Computed values

- As1 B1 Ga1 Sb1 in R3m, rhombohedral: DFT (LDA) hole effective mass (harmonic mean over directions) 0.157 m₀
- GaB2N2P in P3m1: DFT (PBE) hole effective mass (harmonic mean over directions) 0.376 m₀
- In1 P1: DFT (LDA) hole effective mass (harmonic mean over directions) 0.090 m₀ [experimental value: hole mass 0.6 m_e (zincblende)]
- ordered Ga$_{0.5}$Al$_{0.5}$P$_{0.5}$Sb$_{0.5}$ in P3m1, trigonal: DFT (PBEsol) (remark: doubtful: the gap is so narrow that the bands may be inverted) hole effective mass (harmonic mean over directions) 0.160 m₀
- ordered Al$_{0.5}$In$_{0.5}$Sb in P-4m2, tetragonal: DFT (PBEsol) hole effective mass (harmonic mean over directions) 0.079 m₀, Voigt–Reuss–Hill shear modulus 24.64 GPa, isotropic Young's modulus in the Voigt–Reuss–Hill (VRH) scheme 63.20 GPa, highest phonon frequency at q = 0 for the cell used in the calculation 308.5 cm⁻¹, mixing energy relative to AlSb and InSb in the F-43m structure 7.219 meV atom⁻¹, Poisson's ratio (Hill) 0.283
- B3 In1 N4 in P-43m, cubic: DFT (PBEsol) (remark: doubtful) hole effective mass (harmonic mean over directions) 1.014 m₀
- hexagonal diamond Si in P6$_{3}$/mmc, hexagonal: rSCAN hole effective mass (harmonic mean over directions) 0.250 m₀ [experimental value: Si (Fd-3m): hole mass 0.49 m_e (300 K)]
- Al1 As1, uniaxially strained by -3% along [111], zero transverse strain: DFT (PBEsol) hole effective mass (harmonic mean over directions) 0.244 m₀, ΔE vs. the undeformed cell 9.452 meV atom⁻¹, uniaxial tensile stress (negative in compression) -4.396 GPa
- zinc blende AlP in F-43m, cubic, +0.5% (001) biaxial strain: DFT (r2SCAN) hole effective mass (harmonic mean over directions) 0.365 m₀, ΔE vs. the undeformed cell 0.433 meV atom⁻¹, average of the two in-plane principal stresses (tension taken as positive) 0.688 GPa
- rock salt SrTe in Fm-3m, cubic, +2.4% (110) biaxial strain: WC hole effective mass (harmonic mean over directions) 0.332 m₀
- ScInGaN3 in P3m1: SCAN hole effective mass (harmonic mean over directions) 0.646 m₀
- Ga2AlAs2Sb in I-4m2: DFT (PBE) hole effective mass (harmonic mean over directions) 0.083 m₀
- c-BN, +2% (110) biaxial strain: PBE+D3 hole effective mass (harmonic mean over directions) 0.541 m₀, ΔE vs. the undeformed cell 13.98 meV atom⁻¹, average of the two in-plane principal stresses (tension taken as positive) 18.71 GPa
- Li3Sb in Fm-3m, -0.8% biaxial strain in the (001) plane: MS2 hole effective mass (harmonic mean over directions) 0.294 m₀, ΔE vs. the undeformed cell 0.315 meV atom⁻¹, average of the two in-plane principal stresses (tension taken as positive) -0.361 GPa
- Ga2YN3 in P3m1: DFT (PBEsol) hole effective mass (harmonic mean over directions) 1.027 m₀
- O8 Rb3 V1 in I-42m, tetragonal: PBEsol+U (remark: doubtful) hole effective mass (harmonic mean over directions) 4.000 m₀